Crystal, System, Functional, Remark, Result
Ga-Zn-O in the amorphous phase (Ga:Zn at. ratio 2:1), "O atom (bonded to 2 Ga and 1 Zn at 1.85 to 2.00 Å) (the higher in coupling of 2 such), quenched sample no. 8, free of defects", HSE06 on r2SCAN geometries, such values missed their lab check; a learned potential made the glass, C_Q(¹⁷O) 6.12 MHz
a-InGaZnO (In:Ga:Zn = 3:2:1), "O atom (bonded to 2 Ga and 1 Zn; to 1 In, 2 Ga and 1 Zn without the defect; 1.68 Å from the defect) at interstitial H (charge +1; as a hydroxyl; nearest metals Ga at 2.4 Å, Ga at 2.6 Å, Ga at 2.6 Å, In at 2.6 Å and In at 2.9 Å)", DFT (r2SCAN), "such values missed their lab check; a learned potential made the glass; the sign means little, as η is near 1", C_Q(¹⁷O) -3.48 MHz; η (EFG) 0.92